DFT results

According to rev-vdW-DF2, Ni(Me-amd)2 adsorbed on Ni/Si-terminated NiSi(111) precovered with 2.6 N(CH3)2 per nm² (1.54 nm² cell, Me-amd: N,N'-dimethylacetamidinate) (remark: the surface itself rearranges; a bond is so stretched that an adsorbate may be little more than its pieces; the layer rearranges into a higher form than its reference, and a lower one may exist) has a Ni-N bond length within the adsorbate of 1.90 Å.